When a surface O atom (bonded to Si, and to Hf of the adsorbate; accepting an H bond from O; 0.3 Å above the adsorbate-free surface's top heavy atom) beside reacted Hf(NEtMe)4 (turned into C12H33HfN4 (with H from the slab, on O)) on SiO2(0001) (α-quartz, 9.7 geminal silanols/nm²) (0.70 nm⁻² coverage) is calculated with r2SCAN on r2SCAN+rVV10 geometries (remark: other products may be lower), the net Bader charge of the oxygen atom in the ground state is -1.53 e and the QTAIM charge of O in the presence of the core hole, including the hole's charge is -0.87 e.